First-principles data

Li<sub>3</sub>MnNp<sub>3</sub>Se<sub>8</sub> in R-3m by r2SCAN meta-GGA => number of 3d electrons per manganese atom in filled states 5.3, barycentre of the filled part of the Mn 3d band referenced to the Fermi energy -3.35 eV, number of 6d electrons per neptunium atom in filled states 2.1, number of 5f electrons per neptunium atom in filled states 4.1, barycentre of the filled part of the Np 5f band referenced to the Fermi energy -0.89 eV, number of 4p electrons per selenium atom in filled states 4.7
SrLaCrO<sub>4</sub> in I4mm by r2SCAN+U => electric field gradient (EFG) V<sub>zz</sub> at strontium nuclei -4.35 ×10²¹ V/m², electric field gradient asymmetry η at the strontium nucleus 0.00, abs(C<sub>Q</sub>) for Sr 32.0 MHz, highest pure quadrupole resonance frequency of strontium 5.34 MHz, electric field gradient (EFG) V<sub>zz</sub> at lanthanum nuclei -13.2 ×10²¹ V/m², electric field gradient asymmetry η at the lanthanum nucleus 0.00
Ta<sub>3</sub>Nb<sub>8</sub> in C2/m by r2SCAN meta-GGA => computed band gap in the presence of spin-orbit coupling 0.00 eV
Tl<sub>2</sub>PaF<sub>7</sub> in C2/c by r2SCAN shifted to the HSE06 gap => lowest photon energy with direct absorption coefficient α<sub>dir</sub> ≥ 1 μm⁻¹ 4.57 eV, computed blueshift of the absorption onset from the bandgap 0.13 eV, lowest photon energy with direct absorption coefficient α<sub>dir</sub> ≥ 10 μm⁻¹ 4.70 eV, linear absorption coefficient (direct transitions, 589 nm) 0.00 per μm, maximum theoretical PV efficiency for a 0.5-micrometer-thick absorber (direct absorption only) 0.0 %
SrPdPt2Si2 in P-3m1 by r2SCAN meta-GGA => intensity reflection coefficient at 450 nm 47 %, intensity reflection coefficient at 550 nm 64 %, intensity reflection coefficient at 633 nm 64 %, intensity reflection coefficient at 650 nm 65 %
NiMnO(BO<sub>3</sub>) in Pc by r2SCAN+U => spacing between the uppermost valence band and the next one of like spin 0.00 eV
Co2Ni3Rh2 in C2/m by r2SCAN meta-GGA => computed energy band gap 0.00 eV
Ti<sub>2</sub>WAl in Fm-3m by r2SCAN meta-GGA => cell volume per atom 15.9 Å³ per atom